Calculated properties

1. CrIr$_2$ (space group I4/mmm): SevenNet-0 (machine-learned potential) elastic constant C44 89.99 GPa, highest zone-centre vibration of the computed cell 270.2 cm⁻¹, Poisson's ratio (Hill average) 0.409, longitudinal speed of sound in a polycrystal 4.438 km/s, transverse speed of sound in a polycrystal 1.742 km/s, elastic Debye temperature 246.4 K
2. TaNbAs$_2$ (space group Imm2): LDA volume 16.9 Å³ per atom
3. Ni$_7$Pb (space group P-6m2): GGA-PBEsol density 10.84 g/cm³, mean distance to the nearest neighbour 2.478 Å, lattice constant a 5.139 Å, lattice constant c 4.140 Å, mean distance from the Pb site to its 12 nearest neighbours 2.590 Å
4. WPt4 (space group I4/m), -1.2% biaxial strain in the (110) plane: LDA density of states within about 0.2 eV of the Fermi level 0.830 states/eV per atom
5. MnAu$_2$Ga (space group Fm-3m): N12-SX density of states within about 0.2 eV of the Fermi level 0.308 states/eV per atom, spin polarisation near the Fermi level -21.55 %, largest spin moment on one atom 4.065 μB
6. AuGaS$_2$ (space group I-42d): HSE (remark: doubtful: two programs disagree under PBEsol) mean distance to the nearest neighbour 2.350 Å, lattice constant c 10.65 Å
7. CoAg$_4$Al$_3$ (space group R3m), in the ferromagnetic phase: GGA-PBEsol calculated band gap 0.00 eV
8. Al$_2$SSe$_2$ (space group Cc): GGA-PBEsol static dielectric constant 9.5